{"formula": "an interstitial H2 molecule in amorphous InGaZnO4 (cooled at 3 K/ps)", "case": "mean over sites beside voids", "xc": "DD-PBE0 + transition-state theory with r²SCAN prefactors", "remark": "a learned potential made the glass; not checked against measurements", "log10(Γ/s⁻¹) for H₂ site-to-site hopping via the lowest barrier, q = 0, T = 100 °C": 0.2}